Computed values

PBE gives the (100) face of Zr₄Hf₂C₃N₃ [No. 12] (d_slab = 9.8 Å) a γ_surf of 3.11 J/m^2.
PBE predicts that the (010) face of NiPtGe₂ [No. 11] (d_slab = 3.6 Å) (remark: doubtful: it includes the strain energy of another functional's geometry) has a γ_surf of 1.00 J/m^2.